First-principles data

1. fourth transition state in the aqueous cleavage of the Ge-O bond of Ge(OH)F2-OSiH3 (a cluster model of SiGe's oxide) by HF, 3 further explicit waters, etchant at 1 mol/L, associative path; at this point: Ge-O breaks: B3LYP-D4/C-PCM Ge–O(leaving group) distance 3.034 Å, imaginary frequency magnitude 52 cm^-1
2. second transition state in the aqueous cleavage of the Ge-O bond of Ge(GeH3)3-OH (a cluster model of germanium) by OH⁻, 3 further explicit waters, etchant at 1 mol/L, associative path; at this point: Ge-O breaks and H transfer: B3LYP-D4/C-PCM Ge–O(leaving group) distance 2.784 Å, imaginary frequency magnitude 860 cm^-1